Calculated properties

Within HSE06, Ga2Sc4O (I4/mmm) is found to have a calculated band gap of 0.00 eV.
Fe6Co (R-3m) was studied in r2SCAN, where its maximum on-site magnetic moment equals 2.88 μ_B, its volume magnetization μ0M equals 2.53 T, its modulus of the electron spin polarization P(EF) equals 60 % and its min(E_non-FM) − EFM equals 160 meV per magnetic atom.